| Compound | Symmetry | Case | Theory | Frequency of the lowest Γ-point optical mode (negative values denote imaginary frequencies) [1/cm] |
|---|---|---|---|---|
| CuAgZn | I4mm, no. 107 | - | HSE06 | 125.3 |
| orthorhombic NiGe | Pnma, no. 62 | biaxial ε$_∥$ = -2%, (001) plane | r2SCAN | 105.9 |